Computed values

## tetragonal TiMo2Al2 (P4/mbm), (100) facet, 6.7 Å thick film
r²SCAN results
theoretical E_gap: 0.00 eV